First-principles data

Ir in an interstitial position (Ir_i) in GaN (charge 0, spin 1/2, about Cs symmetry, nucleus: Ga with 2 N at 1.85 to 1.88 Å and 1 Ir at 2.21 Å, 2.21 Å from the atom with the most spin) was studied in r2SCAN on HSE06 geometries, where its quadrupole coupling eQVzz/h of ⁶⁹Ga equals 118 MHz and its net spin on the atom (in its Voronoi cell) equals -0.008 electrons.